compound	symmetry	functional	K_MCA (> 0 for an easy axis) [MJ/m³]	orbital magnetic moment of the most magnetic element [Bohr magnetons]	formation energy referenced to the P6/mmm phases of Fe3GaSi2 and Fe3AlSi2 [meV atom⁻¹]	Poisson's ratio from the Hill-averaged bulk and shear moduli	polycrystalline longitudinal sound velocity [km/s]	S-wave velocity of the polycrystalline material [km/s]
hexagonal iron aluminum gallium silicide Fe6AlGaSi4	P6/mmm	DFT-LDA	1.559	0.054	-0.689	0.266	7.514	4.245